First-principles data

At the r2SCAN+rVV10 level, SiMe4 adsorbed on aminated monoclinic HfO2(001), with 3.8 bridging NH2 and 3.8 bridging OH per nm² (non-dissociative adsorption, θ = 0.95 nm⁻²) (remark: the surface is metastable, as it has a lower form) shows a minimum nonbonded H(ads)···Hf(surf) distance of 2.86 Å.